Computed values

zinc-blende SiC, W(C) by r²SCAN -> shortest W–C bond length, q = +4 2.07 Å, W dopant offset from the lattice site at q = +4 1.42 Å, shortest W–Si bond length, q = +2 2.27 Å, W dopant offset from the lattice site at q = +2 0.92 Å, shortest W–Si bond length, q = +1 2.24 Å, W dopant offset from the lattice site at q = +1 1.00 Å